Calculated properties

## amorphous ternary oxide containing indium and gallium in a mole ratio of 1 to 2, O atom (neighbours Ga at 1.85 Å (which has 4 O), Ga at 1.87 Å (4 O), In at 2.28 Å (6 O); 2.34 Å from the defect) at an O vacancy holding one H (charge +1; as H on metal; the missing O was bonded to 1 In and 2 Ga; nearest metals Ga at 1.9 Å, In at 2.3 Å, Ga at 2.5 Å, Ga at 2.8 Å and Ga at 3.5 Å)
HSE06 on r2SCAN geometries results
remark: such values missed their lab check; a learned potential made the glass
¹⁷O NMR quadrupolar coupling parameter C_Q: 5.84 MHz
electric field gradient asymmetry parameter: 0.72

## amorphous ternary oxide containing indium and zinc in a mole ratio of 5 to 1, O atom (bonded to 3 In; 2.99 Å from the defect) at interstitial H (charge -1; as H on metal; nearest metals In at 1.8 Å, In at 2.3 Å, In at 2.4 Å, In at 3.6 Å and In at 3.7 Å)
DFT-r2SCAN results
remark: such values missed their lab check; a learned potential made the glass; usually not the lowest form at this charge; includes a lasting rearrangement of the glass
¹⁷O NMR quadrupolar coupling parameter C_Q: 4.36 MHz
electric field gradient asymmetry parameter: 0.71

## In-Ga-Zn oxide (amorphous, 1:4:1 metal atomic ratio), O atom (bonded to 1 In and 2 Ga; 3.31 Å from the defect) at an O vacancy (charge 0; the missing O was bonded to 3 Ga; nearest metals Ga at 1.4 Å, Ga at 1.7 Å, Ga at 2.4 Å, Ga at 3.5 Å and In at 3.6 Å)
LAK on r2SCAN geometries results
remark: such values missed their lab check; a learned potential made the glass
¹⁷O NMR quadrupolar coupling parameter C_Q: 5.07 MHz

## amorphous ternary oxide containing indium and gallium in a mole ratio of 2 to 1, O atom (bonded to 4 In; 3.66 Å from the defect) at an O vacancy holding one H (charge +1; as H on metal; the missing O was bonded to 3 In and 1 Ga; nearest metals In at 2.2 Å, In at 2.2 Å, In at 2.2 Å, Ga at 2.3 Å and Ga at 4.0 Å)
LAK on r2SCAN geometries results
remark: such values missed their lab check; a learned potential made the glass
¹⁷O NMR quadrupolar coupling parameter C_Q: -1.89 MHz

## In-Ga-Zn oxide (amorphous, 3:2:1 metal atomic ratio), O atom (neighbours In at 2.06 Å (which has 5 O), In at 2.07 Å (5 O), In at 2.08 Å (6 O); 2.41 Å from the defect) at an O vacancy (charge +2; the missing O was bonded to 4 In; nearest metals In at 2.4 Å, In at 2.4 Å, In at 2.6 Å, In at 2.7 Å and Ga at 3.3 Å)
HSE06 on r2SCAN geometries results
remark: such values missed their lab check; a learned potential made the glass; includes a lasting rearrangement of the glass
¹⁷O NMR quadrupolar coupling parameter C_Q: 4.53 MHz
electric field gradient asymmetry parameter: 0.48

## amorphous ternary oxide containing indium and zinc in a mole ratio of 1 to 2, O atom (bonded to 2 In and 2 Zn at 2.04 to 2.19 Å), melt-quench model no. 4, without defects
HSE06 on r2SCAN geometries results
remark: such values missed their lab check; a learned potential made the glass
¹⁷O NMR quadrupolar coupling parameter C_Q: 3.39 MHz

## amorphous ternary oxide containing indium and gallium in a mole ratio of 1 to 5, O atom (bonded to 3 Ga; 3.61 Å from the defect) at an O vacancy with two H 3.9 and 4.1 Å away (charge 0; as two H on metals; the missing O was bonded to 3 Ga; the metals nearest to the vacant site are Ga at 2.1 Å, Ga at 2.1 Å, Ga at 2.8 Å, Ga at 2.9 Å and Ga at 2.9 Å)
HSE06 on r2SCAN geometries results
remark: such values missed their lab check; a learned potential made the glass; includes a lasting rearrangement of the glass
¹⁷O NMR quadrupolar coupling parameter C_Q: 6.36 MHz

## amorphous ternary oxide containing gallium and zinc in a mole ratio of 1 to 5, O atom (bonded to 4 Zn at 1.95 to 1.97 Å), melt-quench model no. 7, without defects
DFT-r2SCAN results
remark: such values missed their lab check; a learned potential made the glass
¹⁷O NMR quadrupolar coupling parameter C_Q: 1.14 MHz
electric field gradient asymmetry parameter: 0.46

## amorphous Ga-Zn oxide (Ga:Zn = 5:1), O atom (bonded to 2 Ga and 2 Zn; 3.27 Å from the defect) at an O vacancy with one H 2.1 Å away (charge -1; as H on metal; the missing O was bonded to 3 Ga; the metals nearest to the vacant site are Ga at 1.5 Å, Ga at 1.7 Å, Ga at 2.5 Å, Ga at 3.5 Å and Zn at 3.5 Å)
LAK on r2SCAN geometries results
remark: such values missed their lab check; a learned potential made the glass; metals trap two of the electrons
¹⁷O NMR quadrupolar coupling parameter C_Q: -4.39 MHz